Calculated properties

At the HSE06 level, Ge1 K1 Lu1 S4 [No. 4] shows a theoretical band gap of 3.52 eV.

At the r2SCAN+rVV10 level, RbCrTe2 [R3m] shows a theoretical band gap of 0.56 eV.